1. BiTaO4 (space group I41/amd, no. 141): r2SCAN meta-GGA K0 128 GPa
2. Ag2ZnSiS4 (space group Pc, no. 7), at 1.5 GPa: DFT (PBEsol) directional harmonic mean hole mass ⟨1/mh*⟩⁻¹ 0.758 m_e